hybrid DFT (HSE06) predicts that a carbon vacancy paired with silicon-site arsenic in 4H-carborundum (most stable configuration of each charge state) (remark: a charge isn't stable at this strain; not checked against measurements) has a thermodynamic transition level ε(0/-1) relative to the valence band maximum under -2% biaxial strain in the (001) plane of 2.276 eV.